[a mean-field microkinetic model on rev-vdW-DF2 (worse than guessing on published processes)] Mo growth on Mo(110) by thermal ALD, half-cycle A: MoBr4, half-cycle B: NH3, doses: 10 Pa for 2 s then 100 Pa for 10 s, with 5 s purges (remark: this model missed its lab check; no growth of Mo, with solid MoN favoured; that may be false, as this functional puts deposition too far uphill): net growth per cycle (GPC) of Mo at 100 °C = 0.00 atoms/nm², net growth per cycle (GPC) of Mo at 200 °C = 0.00 atoms/nm², net growth per cycle (GPC) of Mo at 300 °C = 0.00 atoms/nm², net growth per cycle (GPC) of Mo at 400 °C = 0.053 atoms/nm²